TiNbSe (space group P4/nmm), sheet, 2 layers by MS-B86bl => N(E) within ~0.2 eV of E_F 0.602 states/eV per atom
La₃Pt₂Ge₄ (space group C2/m, No. 12) by DFT (r2SCAN) => N(E) within ~0.2 eV of E_F 0.451 states/eV per atom
Ti₂RhN (112̄0) (space group R3̄m, No. 166), 4.4 Å film by DFT (PBEsol) => N(E) within ~0.2 eV of E_F 1.001 states/eV per atom
HfNbSnS₆ (space group P312, No. 149), 2D form, 1 layer by r2SCAN+D3(BJ) => N(E) within ~0.2 eV of E_F 0.242 states/eV per atom